Computed values

EAM (force field) predicts that MgZrPtAg (F-43m) has a lowest optical phonon at the zone centre (negative if imaginary) of 110.1 cm⁻¹.
r2SCAN+D4 predicts that RbO2Cl (Cmcm) has a lowest optical phonon at the zone centre (negative if imaginary) of 26.53 cm⁻¹, a mean electronic relative permittivity of 2.485 and a long-wavelength refractive index (mean over directions) of 1.576.